{"compound": "Hf3Y4O12", "space_group": "P-1, No. 2", "method": "r2SCAN-L", "remark": "doubtful", "harmonic mean of the directional hole effective masses [mₑ]": 2.094}
{"compound": "NbTa7C8", "space_group": "R-3m, No. 166", "system": "chlorine at the carbon position (site 1 of 4), 12.5% Cl", "method": "r2SCAN+SOC", "average DOS within approximately ±0.4 eV of the Fermi level [states/eV per atom]": 0.292}